PET-OMat-S (machine-learned potential) run on BaPt2As (I-42d), -3% uniaxial deformation along [110] finished: E_strain = 2.026 meV/atom, uniaxial stress (+ tensile, − compressive) = -0.760 GPa
r²SCAN+SOC run on BaZnO2 (P3121), -3.6% strain along the [0001] axis, no transverse cell relaxation finished: E_strain = 9.612 meV/atom, uniaxial stress (+ tensile, − compressive) = -5.228 GPa
r²SCAN run on B3 AlAs, +1% biaxial strain parallel to (111) finished: E_strain = 2.424 meV/atom, ⟨σ_∥⟩ (tension positive) = 1.681 GPa
PET-OMat-S+D3(BJ) (machine-learned potential) run on bismuthinite (Bi2S3) (Pnma), -1.6% uniaxial strain along [001] finished: E_strain = 1.107 meV/atom, uniaxial stress (+ tensile, − compressive) = -0.949 GPa
PBEsol run on MgCdS2 (R3m), -0.5% uniaxial deformation along [0001] finished: E_strain = 0.154 meV/atom, uniaxial stress (+ tensile, − compressive) = -0.341 GPa
PBEsol+D3(BJ) run on NaH2N (P-421m), -1.5% biaxial strain parallel to (001) finished: E_strain = 0.854 meV/atom, ⟨σ_∥⟩ (tension positive) = -1.055 GPa
HSE06 run on CaSn2S3 (I4/mmm), +1% uniaxial deformation along [100] finished: E_strain = 0.595 meV/atom, uniaxial stress (+ tensile, − compressive) = 0.784 GPa
PET-OMat-S (machine-learned potential) run on NaCl-type MgSe, -1.2% uniaxial deformation along [001] finished: E_strain = 0.971 meV/atom, uniaxial stress (+ tensile, − compressive) = -1.283 GPa
PBEsol run on YTlSe2 (P63/mmc), -1% biaxial strain parallel to (0001) finished: E_strain = 1.377 meV/atom, ⟨σ_∥⟩ (tension positive) = -0.805 GPa
r²SCAN run on β-TeO3, +1.6% uniaxial deformation along [0001] finished: E_strain = 2.009 meV/atom, uniaxial stress (+ tensile, − compressive) = 3.609 GPa
GFN1-xTB (tight binding) run on SnSi2 (I41/amd), +1.6% biaxial strain in the (110) plane, other dimensions held finished: E_strain = 6.537 meV/atom, ⟨σ_∥⟩ (tension positive) = 2.519 GPa
r²SCAN run on R-Nb2O5, -1% uniaxial deformation along [010] finished: E_strain = 1.063 meV/atom, uniaxial stress (+ tensile, − compressive) = -2.358 GPa
PBEsol run on two-layer pseudowollastonite (CaSiO3), under biaxial strain of +2% in the (001) plane, other dimensions fixed finished: E_strain = 5.321 meV/atom, ⟨σ_∥⟩ (tension positive) = 3.102 GPa
PBEsol+U run on 2H-YCuO2 (P63/mmc), +1.6% uniaxial strain along [0001] finished: E_strain = 2.471 meV/atom, uniaxial stress (+ tensile, − compressive) = 3.494 GPa
r²SCAN+rVV10 run on Ag4TiTe4 (I-42m), -4.5% biaxial strain parallel to (110) finished: E_strain = 28.01 meV/atom, ⟨σ_∥⟩ (tension positive) = -3.644 GPa
r²SCAN run on Mg5S4Te (I-4m2), +2% biaxial strain parallel to (001) finished: E_strain = 2.650 meV/atom, ⟨σ_∥⟩ (tension positive) = 0.837 GPa
SCAN+rVV10 run on GaAl3SbAs3 (R3m), -2.4% uniaxial deformation along [1-100] finished: E_strain = 4.508 meV/atom, uniaxial stress (+ tensile, − compressive) = -2.741 GPa
PET-OMAD-S (machine-learned potential) run on beta-Ga2O3 (C2/m), +1.5% biaxial strain parallel to (010) finished: E_strain = 5.076 meV/atom, ⟨σ_∥⟩ (tension positive) = 4.990 GPa
PBEsol run on K3AlP2 (Ibam), +1.6% biaxial strain parallel to (001) finished: E_strain = 2.032 meV/atom, ⟨σ_∥⟩ (tension positive) = 0.699 GPa
LDA run on Sn3Si2Ge (Imm2), -1% biaxial strain parallel to (001) finished: E_strain = 1.938 meV/atom, ⟨σ_∥⟩ (tension positive) = -1.187 GPa
r²SCAN+D4 run on B2PSb (P-4m2), +3.38% shear strain between [110] and [001] finished: E_strain = 7.109 meV/atom, tangential stress = 4.651 GPa
EAM (force field) run on Ta2TiCo9 (P-3m1), -1.5% biaxial strain parallel to (0001) finished: E_strain = 6.789 meV/atom, ⟨σ_∥⟩ (tension positive) = -6.024 GPa
LDA run on HP3-SiS2, -0.8% biaxial strain parallel to (001) finished: E_strain = 0.162 meV/atom, ⟨σ_∥⟩ (tension positive) = -0.160 GPa
PET-OMAD-S (machine-learned potential) run on Ti2TaMo3 (Cmmm), +2% uniaxial deformation along [100] finished: E_strain = 1.448 meV/atom, uniaxial stress (+ tensile, − compressive) = 1.543 GPa